HF with TFA additive at 260 °C, 3000 Pa was studied in PySCF (B3LYP, small basis) (remark: the pressure is the additive's, beside 1,000 Pa of HF), where its helper TS energy on nitride equals -0.44 eV, its nitride etch rate via the additive pathway normalized to the total nitride etch rate equals 0.60, its saddle point energy for additive-assisted oxide etching equals 0.11 eV, its log10 of the nitride etching rate in nm min⁻¹ equals -1.69 and its common logarithm of the selectivity for the nitride equals 2.13.